DFT results

1. Ni at the (11-21)[1-100] symmetric tilt boundary in hexagonal close-packed Ru, solute coverage of 1.19 nm⁻²: PBEsol (remark: the same calculation in r2SCAN missed its lab check) most negative segregation energy among the sites, from the most stable site in bulk Ru (negative = attractive) -0.42 eV